First-principles data

Crystal	Symmetry	Case	Functional	Remark	Result	expt.
AgBiF4	R-3m	on the lattice of NaBiF4	PBE	-	calculated band gap E_g 2.43 eV	-
AlH2F	P4/mmm	fixed GaH2F cell	SCAN	-	calculated lowest direct band-gap energy E_dir 4.302 eV	-
ZnSnN2	R3m	on the lattice of ZnGeN2	PBEsol	-	wavenumber of the lowest-lying optical phonon at the Brillouin zone centre (negative if imaginary) 56.89 cm-1	-
Ta4VC5	C2/m	9 GPa	PBE	-	atomic volume 10.6 Å³ per atom	-
Hg2Zn2S3Se	P3m1	-	PET-OMat-S (machine-learned potential)	-	wavenumber of the lowest-lying optical phonon at the Brillouin zone centre (negative if imaginary) 24.95 cm-1	-
aluminium antimonate	P21	1.5 GPa	PBE	-	calculated lowest direct band-gap energy E_dir 2.768 eV	-
Bi3Sb5	R3m	-	MACE-MPA-0+D3(BJ) (machine-learned potential)	-	atomic volume 31.8 Å³ per atom	-
titanium(IV) oxide	Pnma	-	r²SCAN	without LO-TO splitting	highest-frequency Γ mode without LO–TO splitting 1015 cm-1	TiO2 (rutile, P42/mnm): highest zone-centre phonon = 826 cm⁻¹ (B2g, highest Raman-active mode)